* FrAuUTe3 [Cmcm, #63]: r²SCAN+rVV10 electron band mass 2.30 m_0
* VMn2As [Fm-3m, #225]: r²SCAN+SOC μ₀M_spin 0.86 T
* ScCmSe3 [Cmcm, #63]: r²SCAN M_tot 0.00 μB per formula unit
* Hf2Rh3Sn [P-3m1, #164]: r²SCAN imaginary part of the dielectric constant due to interband transitions at 3 eV 13, imaginary part of the dielectric constant due to interband transitions at 5 eV 17
* Nb4GaC2Sb [P-6m2, #187]: r²SCAN mean Bader atomic volume of niobium 13.6 Å³, mean Bader atomic volume of gallium 20.2 Å³, mean Bader atomic volume of carbon 11.7 Å³, mean Bader atomic volume of antimony 23.6 Å³
* CrRh2Ir [Ama2, #40]: r²SCAN first-neighbor distance r(Cr–Ir) 2.65 Å, first-neighbor distance r(Cr–Rh) 2.65 Å
* BiMgF5 [Immm, #71]: r²SCAN formation energy from the elements -3.01 eV per atom
* La4PtPSe2 [P2/m, #10]: r²SCAN+rVV10 unscreened Drude plasma energy 2.35 eV, lowest bare plasma energy over all polarisations 1.81 eV, lowest bulk plasmon energy 11.79 eV, solar-weighted absorptance of an optically thick sample 64 %, fraction of daylight transmitted by a 10-nm-thick film 65 %, hyperbolic window width 0.00 eV